Simulation summary

[r2SCAN+rVV10 with HSE06 band edges] MgCu2-type NdPt2(100)/scheelite-type SrZnF4(001) (remark: this method failed a lab check: a barrier's change between two metals on one substrate; 4f levels left out): electron Schottky barrier = 0.31 eV, hole Schottky barrier = 7.34 eV
[r2SCAN+rVV10 with HSE06 band edges] P63mc MoN(10-10) on Fd-3m Si(110) (remark: this method failed a lab check: a barrier's change between two metals on one substrate): electron Schottky barrier = 0.25 eV, hole Schottky barrier = 0.87 eV
[r2SCAN with HSE06 band edges] interface between titanium monoboride and InAlAs2(001) (remark: this method failed its lab check): electron Schottky barrier = 0.78 eV, hole Schottky barrier = 0.58 eV
[r2SCAN with HSE06 band edges] interface between Lu3Si5 and zinc selenide (001) (remark: this method failed a lab check: a barrier's change between two contacts on one III–V crystal; this method failed a lab check: a barrier's change between two nitrides or other such compounds on Si or Ge): electron Schottky barrier = 0.96 eV, hole Schottky barrier = 1.33 eV
[r2SCAN+rVV10 with HSE06 band edges] Nb(110) on BaO-ended BaZrO3(001) (cubic perovskite structure): electron Schottky barrier = 0.63 eV
[r2SCAN with HSE06 band edges] interface between TiAl2 and β-Ga2O3(100) (remark: this method failed its lab check): electron Schottky barrier = 0.00 eV, hole Schottky barrier = 4.18 eV
[r2SCAN+rVV10 with HSE06 band edges] hexagonal Nb2AlC(0001)/rhombohedral barium titanate (11-20) (remark: this method failed a lab check: a barrier's change between two metals on one substrate): electron Schottky barrier = 0.23 eV, hole Schottky barrier = 3.44 eV
[r2SCAN with HSE06 band edges] interface between scandium phosphide and 4H-SiC(0001) (remark: this method failed its lab check): electron Schottky barrier = 1.48 eV, hole Schottky barrier = 1.66 eV